r²SCAN predicts that Ir4LaSr in No. 216 has a frequency of the lowest Γ-point optical mode (negative values denote imaginary frequencies) of 56.26 cm⁻¹.

WC gives W2N in P63/mmc (+1.6% biaxial strain in the (0001) plane) a frequency of the lowest Γ-point optical mode (negative values denote imaginary frequencies) of 35.06 cm⁻¹.

r²SCAN predicts that Be4OS3 in No. 215 (on the lattice of Be4Se3O) has a frequency of the lowest Γ-point optical mode (negative values denote imaginary frequencies) of 73.97 cm⁻¹, an average high-frequency dielectric constant of 4.597, a direction-averaged n(0) of 2.144 and a birefringence (n_e − n_o) of 0.000.

PBEsol predicts that Cd2MgO3 in No. 71 has a frequency of the lowest Γ-point optical mode (negative values denote imaginary frequencies) of 110.8 cm⁻¹.

r²SCAN predicts that Y2Sc3AgSe8 in R3m has a frequency of the lowest Γ-point optical mode (negative values denote imaginary frequencies) of 57.92 cm⁻¹.

r²SCAN predicts that CrB-type BTa has a frequency of the lowest Γ-point optical mode (negative values denote imaginary frequencies) of 169.1 cm⁻¹, an EPC constant λ of 0.254 and a mean free path of electrons at 300 K of 17.48 nm.

HISS gives Al2GeIr2 in No. 164 a frequency of the lowest Γ-point optical mode (negative values denote imaginary frequencies) of 126.9 cm⁻¹.

WC predicts that SrInN in P4/nmm has a frequency of the lowest Γ-point optical mode (negative values denote imaginary frequencies) of 89.95 cm⁻¹.

r²SCAN gives CGe3Si2Sn2 in No. 38 (-1.5% uniaxial strain along [001]) a frequency of the lowest Γ-point optical mode (negative values denote imaginary frequencies) of 50.88 cm⁻¹.

r2SCAN+rVV10 predicts that F8Ga2Ta in No. 12 has a frequency of the lowest Γ-point optical mode (negative values denote imaginary frequencies) of -71.90 cm⁻¹.

PBEsol gives Cu2Co2PtNi in P4/mmm a frequency of the lowest Γ-point optical mode (negative values denote imaginary frequencies) of 88.59 cm⁻¹.

PET-OMat-S (machine-learned potential) predicts that In2Ir2Sr in No. 139 has a frequency of the lowest Γ-point optical mode (negative values denote imaginary frequencies) of 72.94 cm⁻¹.

r²SCAN predicts that LaZnAl in Imm2 (-1% biaxial strain in the (001) plane) has a frequency of the lowest Γ-point optical mode (negative values denote imaginary frequencies) of 67.13 cm⁻¹.

r²SCAN predicts that BaBiMoO6 in No. 149 has a frequency of the lowest Γ-point optical mode (negative values denote imaginary frequencies) of 44.30 cm⁻¹.

optB86b-vdW predicts that FrLuTe2 in No. 194 has a frequency of the lowest Γ-point optical mode (negative values denote imaginary frequencies) of 27.04 cm⁻¹.

PET-OMAD-S (machine-learned potential) gives AgAlS2 in No. 156 a frequency of the lowest Γ-point optical mode (negative values denote imaginary frequencies) of 42.87 cm⁻¹.

PBEsol predicts that Cd3Hg3Se2Te4 in No. 8 (+2.4% uniaxial strain along [010]) has a frequency of the lowest Γ-point optical mode (negative values denote imaginary frequencies) of 20.06 cm⁻¹.

PET-MAD-S 1.6 (machine-learned potential) gives AgAsIn2Te2 in No. 119 a frequency of the lowest Γ-point optical mode (negative values denote imaginary frequencies) of 30.87 cm⁻¹.

PBEsol gives Sc3GaAlN5 in R3m (+3% uniaxial strain along [0001], other dimensions held) a frequency of the lowest Γ-point optical mode (negative values denote imaginary frequencies) of 60.02 cm⁻¹, an average high-frequency dielectric constant of 6.484, a direction-averaged n(0) of 2.546 and a birefringence (n_e − n_o) of -0.068.

PET-OMat-S (machine-learned potential) gives Fe2P-type GePd2 (-1% biaxial strain in the (0001) plane) a frequency of the lowest Γ-point optical mode (negative values denote imaginary frequencies) of 50.81 cm⁻¹.

HSE06 predicts that Ba2La4O7S in No. 160 (+4.5% biaxial strain in the (0001) plane, other dimensions held) has a frequency of the lowest Γ-point optical mode (negative values denote imaginary frequencies) of 28.14 cm⁻¹.

PET-OMat-S (machine-learned potential) gives AlRhW2 in No. 25 a frequency of the lowest Γ-point optical mode (negative values denote imaginary frequencies) of -41.50 cm⁻¹.

vdW-DF3-opt2 predicts that TaCu2Al in Fm-3m has a frequency of the lowest Γ-point optical mode (negative values denote imaginary frequencies) of 149.9 cm⁻¹.

r²SCAN gives AuHf2Ta in No. 123 a frequency of the lowest Γ-point optical mode (negative values denote imaginary frequencies) of 84.51 cm⁻¹.